a-InGaZnO₄, reaction Zn-O + NH3 → Zn-NH2 + H-O of one molecule with one Zn-O bond, at one 1.97 Å bond picked as typical, with the attacked Zn bonded to 5 O, and the leaving O to 1 Zn and 3 In at angles of 92°, 115° and 139° to the bond, in the product / r²SCAN+rVV10 (remark: a learned potential made the glass; other bonds change too; the attacked bond doesn't fully break) / net Bader charge of the zinc atom under attack 1.25 e / AIM charge on the departing oxygen atom -1.32 e / Bader charge q of the N from the incoming molecule -1.35 e / net atomic charge of the transferred H from Bader analysis 0.64 e